Simulation summary

Formula  Symmetry  Case  Method  Result
Ge1 N4 Si2  Pm  -0.5% biaxial strain parallel to (100)  DFT-PBEsol  hole mass (harmonic mean over directions) 1.213 m_e; energy relative to the unstrained cell 0.873 meV/atom; mean in-plane stress, positive in tension -2.068 GPa
ordered Hf0.25Ti0.75O2  Immm  uniaxially strained by +1.5% along [010], zero transverse strain  GFN1-xTB (tight binding)  hole mass (harmonic mean over directions) 0.808 m_e; energy relative to the unstrained cell 1.825 meV/atom; uniaxial stress, positive in tension 3.944 GPa